When a neutral Mg interstitial in BaSrMgTeO6 [F-43m] (40-atom cell, from the pure elements) is calculated with PBEsol (remark: doubtful), the E_f is 3.01 eV.

We ran PBEsol on the neutral Si vacancy in monoclinic SnSi2O6 [C2/c] (36-atom supercell, referenced to the pure elements) (remark: doubtful) and found that its E_f is 15.80 eV.

When a neutral B interstitial in BP [P-6m2] (36-atom cell, P-rich) is calculated with rev-vdW-DF2, the E_f is 2.34 eV.

When the neutral Rb vacancy in rock-salt rubidium bromide (32-atom cell, Br-rich growth conditions) is calculated with PET-OMat-S (machine-learned potential), the E_f is -0.81 eV.

We ran SevenNet-0 (machine-learned potential) on the neutral Ga vacancy (site 1 of 2) in hexagonal Ga2Li3Ag3 [P-6m2] (24-atom supercell, referenced to the pure elements) and found that its E_f is 0.76 eV.

We ran r²SCAN on the neutral F interstitial in orthorhombic HInO2 [Pmn21] (32-atom supercell, referenced to the pure elements) and found that its E_f is 1.05 eV.

We ran PBE+D3(BJ) on the neutral Se vacancy in rhombohedral In2SeS [R3m] (28-atom supercell, referenced to the pure elements) and found that its E_f is 1.93 eV.

When the neutral S vacancy in rhombohedral Cd2SSe [R-3m] (28-atom supercell, referenced to the pure elements) is calculated with PBE, the E_f is 1.59 eV.

We ran PBE on the neutral Al vacancy in trigonal AlGaN2 [P3m1] (36-atom supercell, referenced to the pure elements) (remark: doubtful: it includes the strain energy of another functional's geometry) and found that its E_f is 9.06 eV.

When a neutral Si-on-Ge antisite defect in orthorhombic SiGe [Pmma] (32-atom cell, Si-rich growth conditions) is calculated with AM05 (remark: doubtful: it includes the strain energy of another functional's geometry), the E_f is 0.00 eV.

We ran PBEsol on a neutral B vacancy in BaB6 [R-3m] (under +3% of biaxial strain in the (111) plane, 28-atom cell, Ba-rich) and found that its E_f is 4.02 eV.

When the neutral H interstitial in rhombohedral Hf3Si3N8 [R3] (28-atom supercell, referenced to the pure elements) is calculated with r²SCAN (remark: doubtful: it includes the strain energy of another functional's geometry), the E_f is 1.66 eV.

We ran PBEsol on the neutral In vacancy (next to 4 As) in trigonal Ga4In2As5Sb [P3m1] (36-atom supercell, referenced to the pure elements) (remark: doubtful) and found that its E_f is 2.23 eV.

We ran PBEsol on the neutral Sn self-interstitial in rhombohedral Sn2GaAgO6 [R3] (40-atom supercell, referenced to the pure elements) (remark: doubtful: it includes the strain energy of another functional's geometry) and found that its E_f is 2.65 eV.

When a neutral Si-on-Sn antisite (8-fold site) in Sn2GeSiO8 [I-4] (24-atom cell, from the pure elements) is calculated with PBE (remark: doubtful), the E_f is -0.38 eV.

We ran PBE on the neutral Pt vacancy in orthorhombic PtRuO4 [Cmmm] (24-atom supercell, referenced to the pure elements) (remark: doubtful: it includes the strain energy of another functional's geometry) and found that its E_f is 1.66 eV.

When the neutral N interstitial in orthorhombic MoWSi4 [Cmme] (36-atom supercell, referenced to the pure elements) is calculated with r²SCAN (remark: doubtful: it includes the strain energy of another functional's geometry), the E_f is 3.20 eV.

When the neutral C interstitial in face-centered cubic gold (27-atom supercell, referenced to the pure elements) is calculated with PBE (remark: doubtful: it includes the strain energy of another functional's geometry), the E_f is 5.01 eV.

When the neutral O interstitial in fcc rhodium (27-atom supercell, referenced to the pure elements) is calculated with MACE-MPA-0 (machine-learned potential), the E_f is 1.86 eV.

When a neutral Ga interstitial in ScInGaN3 [P3m1] (24-atom cell, from the pure elements) is calculated with LDA (remark: doubtful: it includes the strain energy of another functional's geometry), the E_f is 4.20 eV.

We ran rev-vdW-DF2 on a neutral Si-on-Pd antisite defect in tetragonal palladium silicide (Pd2Si) [I4/mmm] (+1.5% biaxial (001) strain, 24-atom supercell, Si-rich conditions) (remark: doubtful: it includes the strain energy of another functional's geometry) and found that its E_f is 1.17 eV.

We ran PET-OMAD-S (machine-learned potential) on a neutral Al-on-Ga antisite (site 2 of 2) in InGa2Al2Sb5 [Cm] (30-atom cell, from the pure elements) and found that its E_f is 0.01 eV.

When the neutral Cu interstitial in rhombohedral antimony selenide [R-3m] (35-atom cell, Sb-rich growth conditions) is calculated with PET-OMAD-S+D3(BJ) (machine-learned potential), the E_f is 0.75 eV.

When the neutral Sb vacancy (site 2 of 3) in a sheet of Sb3GaSe4Te2 (20-atom supercell, referenced to the pure elements) is calculated with PBEsol, the E_f is 1.35 eV.

When a neutral Si-on-C antisite defect in hexagonal Si4C3Ge [P63mc] (32-atom supercell, referenced to the pure elements) is calculated with PBE+D3(BJ) (remark: doubtful: it includes the strain energy of another functional's geometry), the E_f is 1.61 eV.

We ran PW91 on the neutral C vacancy (site 5 of 5) in rhombohedral SnSi4C5 [R3m] (30-atom supercell, referenced to the pure elements) (remark: doubtful: it includes the strain energy of another functional's geometry) and found that its E_f is 0.13 eV.

We ran PW91 on the neutral Sb vacancy in tetragonal Al2PSb [P-4m2] (32-atom supercell, referenced to the pure elements) (remark: doubtful: it includes the strain energy of another functional's geometry) and found that its E_f is 2.43 eV.

When a neutral Pt-on-As antisite in Pt5InAs [P4/mmm] (28-atom cell, from the pure elements) is calculated with MACE-MPA-0 (machine-learned potential), the E_f is 1.92 eV.

When the neutral Si self-interstitial in trigonal GeSiC2 [P3m1] (36-atom supercell, referenced to the pure elements) is calculated with PBE (remark: doubtful: it includes the strain energy of another functional's geometry), the E_f is 10.20 eV.

When a neutral C-on-Si antisite defect in cubic Si4Ge3C [P-43m] (32-atom supercell, referenced to the pure elements) is calculated with PW91 (remark: doubtful: it includes the strain energy of another functional's geometry), the E_f is 2.40 eV.

When the neutral N interstitial in cubic cobalt(II,III) oxide (28-atom cell, Co-rich growth conditions) is calculated with WC (remark: doubtful: it includes the strain energy of another functional's geometry), the E_f is 2.57 eV.

When the neutral N vacancy (next to 4 Hf and 2 Nb) in cubic NbHf3N4 [Pm-3m] (32-atom supercell, referenced to the pure elements) is calculated with RPBE (remark: doubtful: it includes the strain energy of another functional's geometry), the E_f is 2.10 eV.